MN15-L run on InGa₂N₂As in P3m1, trigonal, +3.6% isotropic strain within the (10-10) plane finished: D(E) averaged from about 0.2 eV below to about 0.2 eV above EF = 0.093 states/eV per atom